## β-Si3N4 (space group P63/m), Ti on Si's site next to interstitial H, charge 0, Cs symmetry, atom: the defect's H, with 1 N and 1 Ti as neighbours
r2SCAN results
on-site force constant (stiffest axis, with all other atoms held): 38.0 eV/Å²
on-site force constant (middle axis, with all other atoms held): 4.20 eV/Å²
on-site force constant (softest axis, with all other atoms held): 3.48 eV/Å²
harmonic zero-point energy with H less that with D: 92 meV

## a-SiO$_2$ with a surface OH coverage of 4.1 per nm², reaction [C2H3O2]* + Zr(NMe2)4 → NMe2* + [C2H3O2]Zr(NMe2)3 (Zr(NMe2)4 = tetrakis(dimethylamido)zirconium) at a full inhibitor layer of acetic acid (bound by AcOH + OH* → C2H3O2* + H2O; 3.4 per nm²), 1.45 nm² cell
ωB97M-V//r2SCAN+rVV10 results
remark: not checked against measurements; from a constrained structure, not a true saddle; one patch of a glass that a learned potential made; the slab has a lower form
transition-state energy (relative to the separated reactants): -1.05 eV
activation barrier (from the adsorbed state): 0.13 eV

## Ti-doped wurtzite Al$_{0.67}$Sc$_{0.33}$N with Ti on 6.25% of cation sites and charge-compensating vacancies on 2.08% of cation sites, stress-free, one quasi-random Al28Sc16Ti3N48 cell, uniform polarization reversal through the layered hexagonal structure
r2SCAN results
remark: the same calculation in r2SCAN+rVV10 missed its lab check; real films switch at far lower fields
intrinsic coercive field from the path's steepest slope (forward): 8.2 MV/cm
intrinsic coercive field from the path's steepest slope (backward): 7.7 MV/cm

## dissociation step Mo(NH)Br$_2$(ad) → MoBr$_2$(ad) + NH(ad) on β-Mo$_2$N(001) with mixed Mo/N termination
RPBE//rev-vdW-DF2 results
remark: this method puts whole depositions too far uphill
reaction energy (each species adsorbed separately): -0.22 eV

## rupture of the Si–O bond in the SiF$_2$-O moiety of the SiF$_2$O(SiH$_2$O)$_2$ ring (a cluster mimicking strained SiO$_2$) by H$_3$PO$_4$ in aqueous medium, 3 further explicit waters, etchant at 1 mol/L, associative path
ωB97M-V/SMD//B3LYP-D4 results
remark: this method missed its lab check; the change with temperature is unreliable
Gibbs energy barrier at 80 °C (largest rise from the reactants or any minimum reached first): 59.1 kJ/mol
log10 of the Eyring rate per bond in s⁻¹ (80 °C, 1 mol/L of etchant): 4.1
Gibbs energy barrier at 160 °C (largest rise from the reactants or any minimum reached first): 75.7 kJ/mol
log10 of the Eyring rate per bond in s⁻¹ (160 °C, 1 mol/L of etchant): 3.8

## Ta(NH$_3$)I$_2$* dissociation to Ta(NH$_2$)I$_2$* + H* over ε-TaN(10$\bar{1}$1) with N termination
RPBE//rev-vdW-DF2 results
remark: the barrier may be too low, as DFT didn't follow the whole path; the barrier may be far too high, as the path may not begin at the reactant's lowest pose
activation barrier from the adsorbed reactant: 1.21 eV

## HCl adsorbed on bare Si0.5Ge0.5(100), with buckled dimers (p(2×2)), coverage 0.82 per nm², intact
r2SCAN+rVV10 results
remark: this method missed its lab check; one random arrangement of the alloy; at best metastable, as a reacted form is lower in r2SCAN+rVV10
adsorption energy (negative if bound): -0.39 eV

## SiF$_3$-NHSiH$_3$ + 2 HF reaction in water (Si–N cleavage, silicon nitride cluster model), 3 further explicit waters, etchant at 1 mol/L, its parts already together, associative path
r2SCAN-D4/SMD//B3LYP-D4 results
remark: this method missed its lab check; in ωB97M-V/SMD it lies below a neighboring minimum, so is no barrier from that side
Gibbs energy of the second transition state relative to the separated reactants (H transfer, 25 °C): -4.5 kJ/mol

## reaction Cu(acac)2* → Cu(CH3C(O)CHC(CH2)O)(acac)* + H* on Al-terminated θ-CuAl2(001) precovered with 21.9 Cu per nm², 1.83 nm² cell, acac: acetylacetonate
r2SCAN+rVV10//rev-vdW-DF2 results
remark: the same calculation in rev-vdW-DF2 missed its lab check on clean surfaces' barriers; counts from the reactant's rearranged layer; the top may be too high, as its layer is in a higher form than the reactant's; the layer is metastable; the clean surface was searched harder than the layer; it binds differently on the clean surface
energy of the transition state less that on the clean surface, both relative to the gas: -0.06 eV

## bare NiSi(010) surface, indexed in Pnma with b as the shortest axis, reaction HfCl4 → HfCl3* + Cl* at a full inhibitor layer of butanethiol (bound by BuSH → C4H9S* + H*; 4.4 per nm²), less one molecule per cell,, 1.13 nm² cell
optB88-vdW//r2SCAN+rVV10 results
remark: not checked against measurements; a higher saddle may lie on the way; other bonds change too; the reference layer relaxed to a lower form; the slab has a lower form
transition-state energy (relative to the separated reactants): -0.38 eV
activation barrier (from the adsorbed state): 0.96 eV
shift of the transition-state energy by the inhibitor (inhibited less uninhibited surface, each at its best site): 0.88 eV

## C (space group Fd$\bar{3}$m), slip by 1/2[1$\bar{1}$0] on the (111) plane, in the shuffle set
r2SCAN results
slip vector length: 2.517 Å

## vacuum-separated HfO$_2$ (100) slab containing 6 cation planes and constructed from the antipolar orthorhombic structure (space group Pbca), indexed on a 10.0 × 5.2 × 5.0 Å cell, with 1 × (O replaced by NH) on each face per 26 Å² cell
HSE06 on r2SCAN+rVV10 geometries results
remark: not checked against measurements; sensitive to the arrangement of H; the k-mesh can miss a band edge
electron affinity (from the bulk band edge, mean of both faces): 1.77 eV

## anatase TiO$_2$/HfO$_2$ (001) superlattice, 2 and 2 cation planes in turn, stress-free, space group P21/m, the ideal anatase cell's axes a ≤ b, single domain at 0 K and fixed strain
LDA results
remark: the same calculation in r2SCAN+rVV10 missed its lab check
lowest principal static permittivity: 12.9
middle principal static permittivity: 30.6
highest principal static permittivity: 41.8

## single gas-phase pair of neutral H and Kr atoms, lowest electronic state found, spin-unrestricted
scalar-relativistic r2SCAN results
net number of unpaired spins (0.6 Å apart): 1
net number of unpaired spins (0.7 Å apart): 1
net number of unpaired spins (0.8 Å apart): 1
net number of unpaired spins (0.9 Å apart): 1
net number of unpaired spins (1 Å apart): 1
net number of unpaired spins (1.1 Å apart): 1

## a parallel bilayer of WSe2 sliding from AbA BcB to AbA CaC stacking, at +2% biaxial strain, sites lettered from the bottom, anions in capitals
r2SCAN+rVV10 results
remark: this method missed its lab check
width of a shear domain wall (Frenkel-Kontorova model): 4.10 nm

## [In(NH$_3$)(H$_2$O)$_5$]3+ = [In(NH$_3$)(OH)(H$_2$O)$_4$]2+ + H+ (aqueous)
ωB97M-V/SMD//B3LYP-D4 with 12 explicit outer waters plus a DLPNO-CCSD(T) correction found without them results
remark: the same calculation in ωB97M-V/SMD missed its lab check; the method's mean absolute error on like measurements is 1.9 log units
pKa at 25 °C: 2.8

## InGaZnO$_4$ in the amorphous state, O atom (bonded to 1 In and 2 Zn; 3.90 Å from the defect) at interstitial H (charge +1; as a hydroxyl; nearest metals Zn at 2.3 Å, Zn at 2.6 Å, Zn at 2.6 Å, Zn at 2.7 Å and Ga at 2.8 Å)
LAK on r2SCAN geometries results
remark: such values missed their lab check; a learned potential made the glass; the sign means little, as η is near 1
quadrupole coupling C_Q of ¹⁷O: 4.21 MHz

## gas-phase reaction HfCpCl3 + Si(OCH3)(OSiH3)3 → Hf(CH3O)CpCl2 + SiCl(OSiH3)3, second reactant: a molecular model of a methoxy group; surface modeled: silica
ωB97X-D3(BJ) results
reaction entropy at 298 K and 1 bar: 3.9 J/(mol K)
zero-point contribution to the reaction enthalpy: -2.3 kJ/mol

## gaseous NiH2, name: nickel dihydride
binary-encounter-Bethe (BEB) theory on Hartree-Fock orbitals with an ωB97M-V threshold results
remark: not checked against measurements; its ionization threshold is unsure; Hartree-Fock's electronic state may differ from DFT's; a ground state's spin is unsure
total electron-impact ionization cross section at 70 eV: 4.13 Å²
total electron-impact ionization cross section at 100 eV: 4.02 Å²
total electron-impact ionization cross section at 200 eV: 3.37 Å²
total electron-impact ionization cross section at 500 eV: 2.20 Å²
total electron-impact ionization cross section at 1000 eV: 1.42 Å²

## bulk polar (Pca21) ZrO2, stress-free
HSE06 on r2SCAN+rVV10 geometries results
remark: not checked against measurements
computed band gap: 5.5 eV

## gas-phase reaction CH3N(CH3)CHCHN(CH3)CH3 → CH3N(CH3)CHCHNCH3 + CH3
CCSD(T)//PBE0-D3(BJ) results
reaction enthalpy at 298 K: 245.6 kJ/mol

## amorphous gallium-zinc oxide (1:2 Ga:Zn), O atom (neighbours Ga at 1.81 Å (which has 4 O), Zn at 1.91 Å (4 O), Zn at 1.94 Å (4 O); 3.72 Å from the defect) at an O vacancy holding one H (charge +1; as H on metal; the missing O was bonded to 2 Ga and 1 Zn; nearest metals Ga at 1.7 Å, Zn at 2.9 Å, Ga at 3.0 Å, Zn at 3.4 Å and Zn at 3.4 Å)
LAK ΔSCF on r2SCAN geometries results
remark: not checked against measurements; a learned potential made the glass; without the cell's charged background, about 0.2 eV higher per unit of positive charge
core-level O 1s binding-energy shift (relative to its element's mean in the defect-free film): 0.14 eV

## antipolar orthorhombic (Pbca) Hf0.5Zr0.5O2 with Y on 12.5% of the cation sites, Ce on 6.25% of the cation sites and compensating vacancies on 3.12% of the O sites, stress-free, one quasi-random Hf13Zr13Y4Ce2O62 cell
r2SCAN+rVV10 results
shortest edge of the pseudocubic cell: 5.097 Å
middle edge of the pseudocubic cell: 5.144 Å
longest edge of the pseudocubic cell: 5.270 Å

## unsupported (10$\bar{1}$0) nanosheet of 6 cation layers taken from the wurtzite polymorph of GaN (P6_3mc), 2×1 cell, with 2 H2O taken up on each face per 33 Å² cell
PBEsol on r2SCAN+rVV10 geometries results
remark: not checked against measurements
energy relative to the bulk wurtzite (P63mc) phase and free H2O at 0 K: -84.9 meV per cation

## gas-phase dissociation AlMe(NH3)⁺ → AlMe⁺ + NH3
ωB97M-V//ωB97X-D3(BJ) results
remark: not checked against measurements
dissociation energy at 0 K: 1.81 eV

## reaction of the silicon oxynitride model cluster Si(NH$_2$)$_2$(OH)-OSiH$_3$ with H$_3$PO$_4$ in water to break the Si–O bond, 3 further explicit waters, etchant at 1 mol/L, associative path
ωB97M-V/SMD//B3LYP-D4 results
remark: this method missed its lab check; the change with temperature is unreliable; probably overstates the barrier, as another protonated group would leave first; a lower path may exist
Gibbs energy barrier at 80 °C (largest rise from the reactants or any minimum reached first): 72.9 kJ/mol
log10 of the Eyring rate per bond in s⁻¹ (80 °C, 1 mol/L of etchant): 2.1
Gibbs energy barrier at 160 °C (largest rise from the reactants or any minimum reached first): 73.7 kJ/mol
log10 of the Eyring rate per bond in s⁻¹ (160 °C, 1 mol/L of etchant): 4.1

## Ga$_2$O$_3$ in the amorphous state, Ga atom (neighbours O at 1.85, 1.85, 1.88 and 1.89 Å; nearest metal Ga at 2.97 Å; 5.01 Å from the defect) at an O vacancy holding one H (charge 0; as H on metal; the missing O was bonded to 3 Ga; nearest metals Ga at 1.7 Å, Ga at 1.9 Å, Ga at 2.5 Å, Ga at 3.3 Å and Ga at 3.3 Å)
HSE06 on r2SCAN geometries results
remark: a learned potential made the glass; this form is never the stable one in HSE06
net s spin on the atom (in its PAW sphere): 0.005 electrons
net p spin on the atom (in its PAW sphere): 0.005 electrons
net d spin on the atom (in its PAW sphere): 0.002 electrons

## dimerized Si(100) slab (2×1 reconstruction, one terminal H per dimer atom), band of the rock of CH3 bonded to O (4 modes per cell) at the reacting site after the step Si-H* + Si(nPr)(OMe)3 → Si-Si(nPr)(OMe)2* + MeOH, 1.2 nm² cell
r2SCAN+rVV10 results
remark: not checked against measurements; this method's intensities are noisy on Si and Ge, and weak ones by twofold or more; the product may have lower forms
infrared intensity (per cell, field normal to the surface): 2.1 km/mol

## diamond-structure Si (Fd-3m) in which B replaces 1.56% of the atoms (N_B = 7.7×10²⁰ cm⁻³), periodic array of neutral dopants, at the undoped r2SCAN lattice, no spin-orbit coupling
LAK on r2SCAN geometries results
remark: the same calculation in HSE06 missed its lab check
computed change in the band gap (undoped host with as many holes in jellium): 0.016 eV
optical effective mass (undoped host with as many holes in jellium): 0.382 m_e
unscreened plasma energy (undoped host with as many holes in jellium): 1.67 eV

## CNH$_2$(a) → CNH(a) + H(a) on TiN(100)-N/Ti
harmonic transition-state theory on rev-vdW-DF2 results
remark: this method missed its lab check on barriers
log10 of the forward rate constant in s⁻¹ (200 °C): 5.4
log10 of the forward rate constant in s⁻¹ (300 °C): 6.7
log10 of the forward rate constant in s⁻¹ (400 °C): 7.7
log10 of the backward rate constant in s⁻¹ (300 °C, per site at unit coverages): 7.5

## cyclo[CCCH(O)CHCH]* → CCHCHCH(C)O* on Ir(211)
harmonic transition-state theory on RPBE//rev-vdW-DF2 results
log10 of the forward rate constant in s⁻¹ (200 °C): 4.2
log10 of the forward rate constant in s⁻¹ (300 °C): 5.8
log10 of the forward rate constant in s⁻¹ (400 °C): 6.9
log10 of the backward rate constant in s⁻¹ (300 °C): 0.6

## hafnium nitride (HfN) (space group Fm$\bar{3}$m), vacancy-assisted Pt migration, on N's site, paired with a vacancy of N
r2SCAN results
Bader charge of Pt (at the transition state): -1.71 e
magnetic moment of Pt (at the transition state): 0.0 μB
relaxation volume (at the transition state): 20.8 Å³
shortest Pt-Hf distance (at the transition state): 2.28 Å
shortest Pt-N distance (at the transition state): 2.59 Å